Simulation summary

Q: What does r2SCAN meta-GGA give for iridium(IV) oxide (IrO2) (space group P4_2/mnm) (rutile-type structure, in tension along [001], other stresses relaxed) (remark: not checked against measurements; run without spin, though a magnetic state lies lower at the highest stress; in r2SCAN an instability sets in before the peak)?
A: The engineering tensile strain at peak stress is 17.5 %.

Task: estimate the DFT (PBEsol) result for SiC (space group P63mc) (6H polytype, in tension along [0001], other stresses relaxed) (remark: not checked against measurements).
Answer: engineering tensile strain at peak stress 15 %

Q: What does RPBE give for hafnium(IV) oxide (HfO2) (space group Pca2_1) (polar orthorhombic structure, axes b < c < a, in tension along [001], other stresses relaxed) (remark: not checked against measurements; the functionals may not fail in the same way; the crystal gives way abruptly)?
A: The engineering tensile strain at peak stress is 5.0 %.

Q: What does r2SCAN meta-GGA give for elemental tin (Sn) (space group I4_1/amd) (white-tin-type structure, in tension along [001], other stresses relaxed) (remark: not checked against measurements; in r2SCAN an instability sets in before the peak)?
A: The engineering tensile strain at peak stress is 15 %.

Q: What does r2SCAN meta-GGA give for MgF2 (space group P42/mnm) (rutile-type structure, in tension along [110], other stresses relaxed) (remark: not checked against measurements; in r2SCAN an instability sets in before the peak)?
A: The engineering tensile strain at peak stress is 15 %.

Q: What does r2SCAN meta-GGA give for zirconium boride (ZrB2) (space group P6/mmm) (AlB2-type structure, in tension along [0001], other stresses relaxed) (remark: not checked against measurements)?
A: The engineering tensile strain at peak stress is 30 %.